DFT results

Crystal & Symmetry & Case & Functional & Remark & Result \\
\hline
normal-density SiO₂ continuous random network generated by bond switching & - & reaction Si-O + NH3 → Si-NH2 + H-O of one molecule with one Si-O bond, one site picked for a low-lying product, d(Si–O) = 1.64 Å, ∠Si–O–Si = 143°, attacked Si bound to 4 O, leaving O to 2 Si & rev-vdW-DF2 on r2SCAN+rVV10 geometries & the same calculation in r2SCAN+rVV10 missed its lab check on reaction energies; the glass is a bond-switching model & reaction energy (from the free gas and the empty glass, negative if favourable) -0.25 eV \\
amorphous gallium zinc oxide with an atomic Ga:Zn ratio of 1:1 & - & H that isn't a hydroxyl's at an O vacancy holding one H (charge 0; with one electron trapped on metals) & HSE06 on r2SCAN geometries & not checked against measurements; a learned potential made the glass; such forms are almost never the stable ones; some sites may ionize in a larger cell & isotropic ¹H hyperfine coupling (mean over the 5 sites where it's bonded to 2 Zn) 26 MHz \\
molybdenum oxide (Mo₈O₂₃) & P2/c, monoclinic & - & rev-vdW-DF2 & its phonons are doubtful & highest phonon frequency, without LO-TO splitting 994 cm-1; zero-point energy 0.072 eV/atom; vibrational entropy at 298 K per mole of formula units 583.1 J/(mol K) \\
amorphous Ta₂O₅ film surface with an areal OH density of 4.7/nm² & - & HfCl4 adsorbed on a full inhibitor layer of (dimethylamino)trimethylsilane (bound by SiMe3(NMe2) + H* → SiC3H9* + C2H7N; 3.9 per nm²), less one molecule per cell,, 1.27 nm² supercell, gas pressure 10 Pa & transition-state theory on optB88-vdW//r2SCAN+rVV10 & not checked against measurements; one patch of a glass that a learned potential made; the slab has a lower form; with estimated vibrations & log10 of the equilibrium fractional coverage by the intact molecule, ignoring reactions (250 °C) -5.7 \\
the aqueous equilibrium [Ni(C2HO4)(H2O)5]⁺ ⇌ [Ni(C2O4)(H2O)4] + H2O + H⁺ & - & ligand, in any protonation state: oxalate & ωB97M-V/SMD//B3LYP-D4 with no outer waters and a literature proton hydration energy & this method missed its lab check; the method's mean absolute error on like measurements is 4.1 log units & pKa at 25 °C -3.3; standard Gibbs energy of reaction at 25 °C -18.8 kJ/mol \\
bare (110) face of molybdenum & - & reaction MoO2Cl2 → MoO2Cl* + Cl* at a full inhibitor layer of 2,2,6,6-tetramethyl-3,5-heptanedione (enol) (bound by Hthd → C11H19O2* + ½ H2; 1.3 per nm²), less one molecule per cell,, 1.54 nm² supercell, gas pressure 10 Pa & transition-state theory on r2SCAN+rVV10 & not checked against measurements; an upper limit; with estimated vibrations & log10 of the net rate per site in s⁻¹, ignoring competing reactions (250 °C) 4.2; log10 of the net rate per site in s⁻¹, ignoring competing reactions (400 °C) 4.2; log10 of the net rate per site in s⁻¹, ignoring competing reactions (550 °C) 4.1 \\
melt-quenched amorphous InGaZnO₄ (quench rate 3 K/ps) & - & O atom (bonded to 3 Ga and 1 Zn; 2.46 Å from the defect) at an O vacancy holding one H (charge -1; as H on metal; the missing O was bonded to 1 Ga and 3 Zn; nearest metals Zn at 2.0 Å, Ga at 2.0 Å, In at 2.1 Å, Zn at 2.8 Å and Ga at 2.9 Å) & LAK on r2SCAN geometries & such values missed their lab check; a learned potential made the glass; metals trap two of the electrons, and in HSE06 such forms are almost never as stable as charge +1 & quadrupole coupling C_Q of ¹⁷O -2.98 MHz \\
Co at the Cu(111)/TiN(111) coincidence interface with N-terminated TiN & - & area per solute 0.66 nm², supercell with 4:3 surface cells, rotation angle 30°, in-plane strains in TiN of -2.4% and -2.4% & r²SCAN & this method missed its lab check; an idealized interface, with no sites tried inside the TiN & Rice-Wang change in the work of separation per solute atom (negative if embrittling) (solute on the TiN fracture surface) -0.89 eV; change in the work of separation per area (solute on the TiN fracture surface) -0.21 J/m² \\
system of one Ne atom and a single unsupported 1H-MoSe₂ sheet without defects & - & at the transition state for permeation & HSE06-D3(BJ) on r2SCAN+rVV10 geometries & - & calculated gap between the filled and empty levels at Γ (in a periodic sheet of 81 atoms) 1.31 eV \\
dissociation of adsorbed CO₂ into adsorbed CO and O on Ir(211) & - & - & rev-vdW-DF2 & not checked against measurements & reaction energy (each species adsorbed separately) -1.27 eV \\
a 3-atom In cluster on Si(100)-(2×1), with one H on each dimer atom & - & lowest flat-lying form & r2SCAN+rVV10 & the flat form isn't level & shortest In-In distance within the cluster 3.10 Å; shortest distance to a surface H atom 2.10 Å; net Bader charge on the cluster 0.89 e; net Hirshfeld spin moment on the cluster 0.7 μB; adhesion energy against the free cluster frozen in this shape (positive if bound) 1.48 eV \\
a 3-layer stack of InSe in AbbA BaaB AbbA stacking & - & sites lettered from the bottom, anions in capitals & optB86b-vdW & not checked against measurements & spacing between the facing atomic planes of layers 1 and 2 (from the bottom) 3.072 Å; spacing between the facing atomic planes of layers 2 and 3 (from the bottom) 3.072 Å \\
pristine Si₀.₅Ge₀.₅(100) with buckled dimers in a p(2×2) arrangement & - & C atom (bonded to O and 2 C, and to Ge of the surface) of intact adsorbed hexafluoroacetylacetone (enol), θ = 0.82 nm⁻² & r2SCAN on r2SCAN+rVV10 geometries & one random arrangement of the alloy & Bader charge of C (ground state) 0.29 e; Bader charge of C (with the core hole, counting its charge) -0.57 e; adsorbate's gain of Bader electrons with the core hole (which overstates the charge transfer) 0.45 \\
amorphous HfO2 with 6.7 OH per nm² & - & reaction C5H13O3Si* + H2O → C5H14O3Si + OH* at a full inhibitor layer of trimethoxy(propyl)silane (bound by Si(nPr)(OMe)3 + H* → SiC5H13O2* + CH4O; 2.5 per nm²), 1.19 nm² cell & r2SCAN+rVV10 & one patch of a glass that a learned potential made & zero-point correction to the transition-state energy (relative to the separated reactants) 0.03 eV \\
single Cl_Sc defect 2.6 Å beneath the Sc-terminated ScSi(010) surface & - & axes c < a < b, Cl relaxes off the site & BEEF-vdW on rescaled rev-vdW-DF2 geometries & the same calculation in rev-vdW-DF2 missed its lab check on pure metals; run without spin, though it may be magnetic; a whole plane shifted sideways, so it may depend on the slab's size; reference state: metastable, as a structure with a displaced host atom lies over 1 eV lower & segregation energy (from the like site 4.8 Å deep, negative if this site is favored) 0.06 eV \\
the reactant complex of the gas-phase protolysis AlH(CH3)2 + N2H4 → Al(NH2NH)(CH3)2 + H2 & - & singlet & r2SCAN-D4//ωB97X-D3(BJ) & not checked against measurements & enthalpy at 298 K relative to the separated reactants -114.3 kJ/mol \\
gas-phase reaction Al(C2H5)2(CH3O) → Al(C2H5)(CH3O)(CH2) + CH3 & - & - & ωB97M(2)//PBE0-D3(BJ) & not checked against measurements & reaction enthalpy at 298 K 349.4 kJ/mol \\
gas-phase reaction PMe2Ph → PMe2 + Ph & - & - & a collision-limit estimate on ωB97M-V//PBE0-D3(BJ) & not checked against measurements & log10 of an upper bound on the high-pressure rate constant in s⁻¹ (200 °C) -20.0; log10 of an upper bound on the high-pressure rate constant in s⁻¹ (300 °C) -13.1; log10 of an upper bound on the high-pressure rate constant in s⁻¹ (400 °C) -8.3 \\
the reaction SiICH2CHCH2* → CH2CHCH2* + SiI* on Co/Si-terminated CoSi(100) & - & - & harmonic transition-state theory on RPBE//rev-vdW-DF2 & - & log10 of the forward rate constant in s⁻¹ (200 °C) 2.4; log10 of the forward rate constant in s⁻¹ (300 °C) 4.2; log10 of the forward rate constant in s⁻¹ (400 °C) 5.5; log10 of the backward rate constant in s⁻¹ (300 °C, per site at unit coverages) 5.1 \\
atomic Cl adsorbate/TiN(100) (mixed N/Ti termination) & - & - & rev-vdW-DF2 & - & shortest bond from adsorbate Cl to surface Ti 2.36 Å \\
Σ3 (112)[1-10] symmetric tilt grain boundary (coherent twin) in bcc W & - & - & PBEsol + Landauer transport & the same calculation in r2SCAN missed its lab check & specific resistance 0.960 fΩ m²; mean electron reflection probability 46.9 %; Landauer conductance per area 0.4887 ×10¹⁵ S/m² \\
gas-phase reaction Al(vinyl)3 → AlH(vinyl)2 + C2H2 & - & - & transition-state theory on ωB97M(2)//PBE0-D3(BJ) & not checked against measurements & log10 of the high-pressure rate constant in s⁻¹ (200 °C) -8.8; log10 of the high-pressure rate constant in s⁻¹ (300 °C) -4.8; log10 of the high-pressure rate constant in s⁻¹ (400 °C) -1.9 \\
the aqueous oxidation of the Ge-Ge bond of Ge(GeH3)2(OH)-GeH3 (a cluster model of germanium) by H2O2 & - & 3 further explicit waters, etchant at 1 mol/L, one-step oxidation & ωB97M-V/SMD//B3LYP-D4 & this method missed its lab check; the change with temperature is unreliable; B3LYP-D4 and ωB97M-V disagree, so the saddle may be misplaced; probably too high, as this functional overestimates saddles with a long O-O bond; ωB97M-V's barriers for Ge and SiGe are far above those from measured etch rates & Gibbs energy barrier at 80 °C (largest rise from the reactants or any minimum reached first) 170.9 kJ/mol; log10 of the Eyring rate per bond in s⁻¹ (80 °C, 1 mol/L of etchant) -12.4 \\
SiO₂-capped Si₀.₅Ge₀.₅(001) pseudomorphically strained to silicon & - & O atom (bonded to 2 Si at 1.63 to 1.66 Å with an angle of 130°; 3.4 Å from the defect's centre; 0.8 Å into the amorphous SiO2 from the interface) at a Si dangling bond (backed by two Si and one Ge) (charge 0; spin moment 1 μB; 0.8 Å into the Si0.5Ge0.5 from the interface) in a stack & PBEsol ΔSCF on HSE06 geometries & atoms' shifts narrowly missed their lab check; one small model of the interface; the alloy is an ordered stand-in; the mean of any spin-split line & core-level O 1s binding-energy shift (relative to the same atom without the defect) -0.07 eV \\
zincblende GaAs & F4̄3m, cubic & C–As defect pair (CAs–AsGa), charge -1, C3v symmetry, local vibrational mode: the 2nd highest of 2 & r²SCAN & the cell may be too small & isotope shift of the harmonic wavenumber (¹³C in place of ¹²C at the defect's C) -16.6 cm-1 \\
amorphous Al₂O₃ film surface with an areal OH density of 7.2/nm² & - & reaction Ru(tmm)(CO)3 → Ru(tmm)(CO)2* + CO (Ru(tmm)(CO)3 = tricarbonyl(trimethylenemethane)ruthenium) at a full inhibitor layer of bis(dimethylamino)dimethylsilane (bound by SiMe2(NMe2)2 + H* → SiC4H12N* + C2H7N; 1.8 per nm²), 1.11 nm² supercell, gas pressure 10 Pa & transition-state theory on optB88-vdW//r2SCAN+rVV10 & not checked against measurements; from a constrained structure, not a true saddle; one patch of a glass that a learned potential made; the slab has a lower form; with estimated vibrations & log10 of the net rate per site in s⁻¹, ignoring competing reactions (150 °C) -21.6; log10 of the net rate per site in s⁻¹, ignoring competing reactions (250 °C) -17.5; log10 of the net rate per site in s⁻¹, ignoring competing reactions (350 °C) -14.7 \\
C-type Y₂O₃ & - & vacancy on the O sublattice (VO), charge -1, spin 1/2, about C1 symmetry, nucleus: Y with 5 O at 2.25 to 2.37 Å, with the most spin & PBEsol on HSE06 geometries & - & net spin on the atom (in its Voronoi cell) 0.234 electrons \\
(0001) surface of β-Si₃N₄ bearing 6.0 NH₂ and 6.0 NH per square nanometer & - & band of the Si-N stretch of NH2 bonded to Si (mixed with the motion of the slab's own bonds; 2 modes per cell) at the reacting site before the step N-H* + SiMe2(NMe2)2 → N-SiMe2(NMe2)* + HNMe2, A_cell = 1.5 nm² & r2SCAN+rVV10 & such values missed their lab check in r2SCAN+rVV10 & harmonic wavenumber of the band's lowest mode 834 cm-1; harmonic wavenumber of the band's highest mode 842 cm-1; harmonic wavenumber (as seen by a field normal to the surface) 842 cm-1; harmonic wavenumber (as seen by a field parallel to the surface) 835 cm-1 \\
an isolated pair of neutral P and Xe atoms & - & lowest electronic state found, spin-unrestricted & scalar-relativistic Hartree-Fock & unlike r2SCAN's & net number of unpaired spins (0.25 Å apart) 3; net number of unpaired spins (0.45 Å apart) 3; net number of unpaired spins (1 Å apart) 3 \\
perovskite modification of BaZrO₃ & - & (001)-oriented film under -2% biaxial strain, space group I4/mcm, pseudocubic axes with a ≤ b, single domain, 0 K, constant strain & r2SCAN+rVV10 with PBEsol's Born charges and ε∞ & not checked against measurements & permittivity between fields of ±1 MV/cm (normal to the film) 55.1; polarization induced by 1 MV/cm (normal to the film) 4.79 μC/cm²; energy density stored at 1 MV/cm (normal to the film) 2.36 J/cm³ \\
alpha-Ge & - & O–C defect pair (Oᵢ–C_Ge), at the measured lattice, charge 0, atom: C with 4 Ge at 2.05 to 2.11 Å, part of the defect & r2SCAN ΔSCF & such values missed their lab check; one k-point can split like atoms by about 0.3 eV & core-level C 1s binding-energy shift (relative to C on Ge's site at charge 0) -0.22 eV; initial-state part of the C 1s shift (relative to C on Ge's site at charge 0) -0.28 eV; final-state (screening) part of the C 1s shift (relative to C on Ge's site at charge 0) 0.06 eV \\
the reaction CH3* → CH2* + H* on Rh(211) & - & - & harmonic transition-state theory on optB88-vdW//rev-vdW-DF2 & the same calculation in rev-vdW-DF2 missed its lab check on barriers & log10 of the forward rate constant in s⁻¹ (200 °C) 9.4; log10 of the forward rate constant in s⁻¹ (300 °C) 10.0; log10 of the forward rate constant in s⁻¹ (400 °C) 10.5; log10 of the backward rate constant in s⁻¹ (300 °C, per site at unit coverages) 8.6 \\